Calculated properties

[vdW-DF3-opt1] Ca2LaRh [Cmcm], (110) surface, 11.2 Å film: calculated energy gap = 0.00 eV
[HSE06] YRhP [I4_1md, no. 109]: calculated energy gap = 0.00 eV
[PBEsol] Ba2PtGa(11-20) surface [R3m, no. 160], film thickness 6.7 Å: calculated energy gap = 0.00 eV
[r²SCAN+rVV10] HfCo4Ge6 [I-42m], (100) surface, 9.2 Å film: calculated energy gap = 0.00 eV
[HSE06] LaSc5Zn4, (101) film, around 10 Å in thickness, indices relative to the ordered structure's axes, outermost Sc exchanged for Zr: calculated energy gap = 0.00 eV
[HSE06] ZrSn2PtSe8 [C2, no. 5]: calculated energy gap = 1.15 eV
[PBEsol] In3BiSe(010) surface [P2_1/m, no. 11], film thickness 8.9 Å: calculated energy gap = 0.18 eV
[PBEsol] CsCdTlCl6 [P312, no. 149]: calculated energy gap = 2.46 eV
[r2SCAN] Fe3CoRh4As8 [Cm, no. 8]: calculated energy gap = 0.00 eV
[GW (G0W0@PBEsol)] Al4P3As [P3m1]: calculated energy gap = 2.21 eV
[r2SCAN] MnPdTe2 [R3m], sheet, 2 layers: calculated energy gap = 0.00 eV
[HSE06] Cu2HgGeS4 [Fmm2, no. 42]: calculated energy gap = 1.15 eV [measured: Cu2HgGeS4 (high-temperature orthorhombic, Pmn21): band gap = 1.6 eV]
[r2SCAN] ScZrZn3(010) surface [Cmcm, no. 63], film thickness 12.7 Å: calculated energy gap = 0.00 eV
[SOGGA] RbSc5Te2Se6 [Cm, no. 8]: calculated energy gap = 0.51 eV
[PBEsol] CuSbTe [Pnma]: calculated energy gap = 0.00 eV
[r2SCAN] Ru3Pt2Ni(010) surface [Cm, no. 8], film thickness 8.1 Å: calculated energy gap = 0.00 eV
[PBEsol] Cu2GeTeSe2 [Cmc2_1, no. 36]: calculated energy gap = 0.00 eV
[HSE06] Ga5P4Sb [Cm], (010) surface, 5.9 Å film: calculated energy gap = 0.90 eV
[HSE06] Cu3AgGe4P4S4 [R3m, no. 160]: calculated energy gap = 0.49 eV
[HSE12s] CoNiZnGe(110) surface [F-43m, no. 216], film thickness 6.0 Å: calculated energy gap = 0.00 eV
[rev-vdW-DF2] BaAgAuF12 [Pmm2, no. 25]: calculated energy gap = 0.70 eV
[r²SCAN-L] WMoSe2Te2 [Cm], sheet, 1 layer: calculated energy gap = 1.24 eV
[PBEsol] CsRbMn2Br6 [P-6m2, no. 187] (remark: not the ground state): calculated energy gap = 0.81 eV
[PBEsol] Ti6MoCu [I4/mmm]: calculated energy gap = 0.00 eV
[HSE06] Ti4TaRu3Cu2 [R3m, no. 160]: calculated energy gap = 0.00 eV
[r2SCAN] Mn2Ge(10-10) surface [P6_3/mmc, no. 194], film thickness 14.2 Å: calculated energy gap = 0.00 eV
[r2SCAN] BaMgAg [Pnma]: calculated energy gap = 0.00 eV
[HSE06] Ag2Cu4AsPS8 [Pm]: calculated energy gap = 1.89 eV
[HSE06] FrPbCO3F [P-6m2, no. 187]: calculated energy gap = 4.62 eV
[HSE06] Sr2Ga2Ge [C2/m, no. 12]: calculated energy gap = 0.00 eV
[HSE06] CrSeI [Pmmn], sheet, 1 layer: calculated energy gap = 1.03 eV
[v2-sregTM] PtAu8Ag6(10-11) surface [R-3, no. 148], film thickness 11.7 Å: calculated energy gap = 0.00 eV